DFT results

formula & space group & system & functional & ΔH$_{f}$ [eV per atom] \\
\hline
PdGa5 & I4/mcm & - & GGA-PBE & -0.25 \\
rhombohedral LuInSe$_{2}$ & R$\bar{3}$m & - & rev-vdW-DF2 & -1.27 \\
triclinic CsFe$_{2}$O$_{4}$ & P$\bar{1}$ & - & r2SCAN+U & -1.58 \\
orthorhombic FeRhAs & Pnma & - & r²SCAN & -0.20 \\
cubic Fe$_{3}$Co$_{4}$Ge & Im$\bar{3}$m & - & GGA-PBE & -0.10 \\
tetragonal BaLa$_{2}$S$_{4}$ & I$\bar{4}$2d & - & r2SCAN+rVV10 & -2.52 \\
cubic W$_{6}$Co$_{16}$Si$_{7}$ & Fm$\bar{3}$m & - & r²SCAN & -0.20 \\
monoclinic TiRuF$_{8}$ & P2$_{1}$/c & - & r2SCAN+U & -2.73 \\
cubic Sc$_{4}$Pt$_{7}$Ga$_{6}$ & Im$\bar{3}$m & - & r²SCAN & -1.09 \\
trigonal FePt$_{2}$Al$_{3}$ & P$\bar{3}$m1 & - & r²SCAN & -0.79 \\
Zr3Rh & I-42m & - & r²SCAN & -0.44 \\
orthorhombic Ta$_{3}$O$_{7}$F & Imm2 & - & r²SCAN & -3.15 \\
tetragonal LiSc$_{2}$Si$_{2}$ & P4/mbm & - & r²SCAN & -0.65 \\
tetragonal LaNiAl$_{3}$ & I4mm & - & r²SCAN & -0.57 \\
tetragonal TlPbAcSe$_{6}$ & I4cm & - & r²SCAN & -0.87 \\
ScInO3 & R3c & - & r²SCAN & -2.81 \\
hexagonal Ba$_{3}$Ag$_{2}$AuBi$_{3}$ & P$\bar{6}$2m & spin-paired calculation & r²SCAN & -0.84 \\
hexagonal UPt$_{3}$ & P6$_{3}$/mmc & - & GGA-PBE & -0.74 \\
Ba2Lu2O4Te & P-1 & - & GGA-PBE & -2.89 \\
tetragonal Rb$_{2}$CuNiCl$_{6}$ & I4/mmm & - & r2SCAN+rVV10 & -1.52 \\
trigonal Li$_{4}$BiCuS$_{4}$ & P$\bar{3}$m1 & - & r2SCAN+D4 & -1.02 \\
trigonal CaPt(OH)$_{6}$ & P$\bar{3}$1c & - & r2SCAN+rVV10 & -1.32 \\
orthorhombic Y$_{3}$Pt$_{5}$Al$_{6}$ & Immm & - & r²SCAN & -1.20 \\
cubic Tl$_{2}$CuMoF$_{6}$ & Fm$\bar{3}$m & - & r2SCAN+U & -2.13 \\